Simulation summary

HSE06 on r2SCAN geometries run on amorphous Ga-Zn mixed oxide with a molar Ga-to-Zn ratio of 1:2, Zn atom (bonded to 5 O at 1.99 to 2.13 Å), defect-free, melt-quenched sample 1 (remark: such values missed their lab check; a learned potential made the glass) finished: zinc-67 quadrupolar coupling C_Q = 14.0 MHz
DFT (LDA) run on neodymium- and fluorine-doped TiO₂ anatase (1 Nd in place of titanium and 1 F in place of oxygen in 8 formula units), energetically most favorable arrangement found, no external stress, Cm space group, axes of the anatase parent cell with a ≤ b (remark: not checked against measurements; the cell is polar, so this may be a frozen ferroelectric's response; includes local shifts around the defects) finished: polarization estimated from nominal ionic charges = 6.9 μC cm⁻²
optB88-vdW//PBE0-D3(BJ) run on gas-phase reaction MoCl4 → MoCl3 + Cl finished: enthalpy change for the reaction at 298 K = 359.4 kJ mol⁻¹
r2SCAN on r2SCAN+rVV10 geometries run on bare Mo(110) surface, C atom (in C12H11Mo; bonded to 2 C and Mo, and to 2 Mo of the surface) of reacted Mo(C6H6)2 (split into C12H11Mo (on Mo) and H (on Mo)), 0.89 nm⁻² coverage (remark: other products may be lower) finished: net Bader charge of the carbon atom in the ground state = -0.36 e, Bader atomic charge q(C) in the core-hole final state, hole charge counted = -1.23 e, increase in the adsorbate's Bader electron population with the core hole (an overestimate of the charge transfer) = 0.92
HSE06-D3(BJ)//r2SCAN+rVV10 run on Ge(111), with one Br on each top Ge atom, etch step (*Ge)3GeBr + HBr(g) → (*Ge)2GeBr2 + *GeH (HBr breaking the Ge-Ge back bond), 1.25 nm² cell (remark: not checked against measurements) finished: pre-reaction adsorption energy (negative = favorable) = -0.22 eV, reaction energy from separated reactants to product = 1.84 eV
r2SCAN+rVV10 run on β-Si₃N₄(0001) with surface densities of 6.0 nm⁻² for NH₂ and 6.0 nm⁻² for NH, band of the antisymmetric deformation of SiH3 bonded to N (2 modes per cell) at the reacting site after the step N-H* + SiH3(NiPr2) → N-SiH3* + HNiPr2, 1.5 nm² supercell (remark: not checked against measurements; the product may have lower forms) finished: infrared band strength per cell for out-of-plane polarisation = 48 km/mol
RPBE//rev-vdW-DF2 run on N₂H₄ on Ru(0001) in the presence of preadsorbed Cp (1.3 × 10¹⁴ cm⁻²), 1.59 nm² surface supercell (remark: the same calculation in rev-vdW-DF2 missed its lab check on clean surfaces; the clean surface's cell may differ in width) finished: ΔE_ads relative to the clean surface (positive = weaker adsorption) = 0.25 eV
optB88-vdW//r2SCAN+rVV10 run on a-SiO₂ with an OH site density of 4.1 sites/nm², reaction O-H* + Si2Cl6 → O-Si(SiCl3)Cl2* + HCl, 1.45 nm² surface unit cell (remark: r2SCAN+rVV10 missed its lab check on barriers; one patch of a glass that a learned potential made; the saddle may be that of another motion; the slab has a lower form) finished: activation barrier from the adsorbed state = 0.90 eV, transition-state energy relative to the separated reactants = -0.13 eV